Computed values

[RPBE] Cl substituting for Co at the Σ11 (113)[1-10] symmetric tilt grain boundary in fluorite CoSi2, 1.07 solute atoms per nm² (remark: not checked against measurements): minimum E_seg with respect to an equivalent bulk CoSi2 site (negative if bound) = -0.79 eV